{"compound": "θ-tantalum mononitride", "space_group": "P-6m2", "system": "magnesium dissolved at low concentration", "method": "r2SCAN", "ΔH_sol(Mg on Ta site) [eV]": 0.93, "enthalpy of solution of Mg substituting for Ta at the solubility limit [eV]": 2.93, "misfit volume of substitutional magnesium on the tantalum sublattice [Å^3]": -0.6}
{"compound": "O4 S1 Te1", "space_group": "Cc", "system": "P_S", "method": "the study of a defect (r2SCAN, against HSE06's band edges, with one trapped carrier's self-interaction removed)", "defect formation energy at mid-gap under the most favorable growth conditions [eV]": 1.87}